Simulation summary

crystal & space group & case & method & remark & result \\
\hline
MnNiP$_4$ & P2/m & - & TM & doubtful: it includes the strain energy of another functional's geometry & formation energy -0.49 eV/atom \\
Ba3PCl3 & Pm-3m & - & BEEF-vdW & - & elastic constant C44 11.46 GPa; Poisson's ratio (Hill average) 0.252; longitudinal speed of sound in a polycrystal 3.834 km/s; transverse speed of sound in a polycrystal 2.209 km/s; elastic Debye temperature 216.8 K \\
AuZn & Pnma & - & MACE-MPA-0 (machine-learned potential) & without LO-TO splitting & highest zone-center phonon frequency 169 cm-1 \\
CuNiTa & P6$_3$/mmc & keeping the TaIrNi lattice & LAK & - & net magnetic moment 0.00 μB/atom \\
Sr2ScSbO6 & R-3 & - & r2SCAN+D3(BJ)-ATM & - & volume 12.9 Å³/atom \\
Na$_5$PS & P4/mmm & - & PBEsol+D3 & - & mean electron effective mass 0.14 m_e \\
Li$_4$SSe$_3$Sn$_2$Te$_2$ & P1 & - & DFT (PBEsol) & - & hole mass (harmonic mean over directions) 0.582 m_e; shear modulus (Hill average) 10.07 GPa; Young's modulus (Hill average) 26.75 GPa; Poisson's ratio (Hill average) 0.329; longitudinal speed of sound in a polycrystal 3.098 km/s \\
AuCu & C2/m & - & MS1 & - & density of states within about 0.4 eV of the Fermi level 0.291 states/eV per atom \\